Calculated properties

r²SCAN run on amorphous-phase InGaZnO4, O atom (bonded to 2 In and 2 Ga; 2.41 Å from the defect) at interstitial H (charge -1; as a hydroxyl; nearest metals Zn at 2.3 Å, Ga at 2.3 Å, In at 2.6 Å, Ga at 2.7 Å and Ga at 3.2 Å) (remark: not checked against measurements; a learned potential made the glass; it may ionize in a larger cell; metals trap two of the electrons, and in HSE06 such forms are almost never as stable as charge +1; includes a lasting rearrangement of the glass; without the cell's charged background, about 0.2 eV higher per unit of positive charge; with the core hole its sign may differ) finished: O 1s BE shift (initial state only) vs. mean O BE of the defect-free film = 0.01 eV, O 1s binding energy shift in the initial-state approximation, relative to the same atom without the defect = -0.32 eV